Computed values

compound	functional	remark	ETS − EIS, with the adsorbed reactant as initial state [eV]
CH2OH(ads) → CHOH(ads) + H(ads) on CoSi2(110) with mixed Co/Si termination	r2SCAN+rVV10//rev-vdW-DF2	the same calculation in rev-vdW-DF2 missed its lab check	0.67